Calculated properties

Within r2SCAN meta-GGA, Al3O8ScZn2 in Cm, monoclinic is found to have a CBM effective mass of 0.41 mₑ.
Within optPBE-vdW, CdI2-type hafnium(IV) selenide is found to have a formation enthalpy of -1.37 eV per atom.
AgCu2Pd in P4/mmm, tetragonal was studied in DFT (PBEsol), where its V/N equals 13.5 Å3/atom.
Within r2SCAN+SOC, TeTi2 in P63/mmc, hexagonal is found to have a mean density of states in a window of roughly ±0.2 eV centred on E_F of 0.717 states/eV per atom.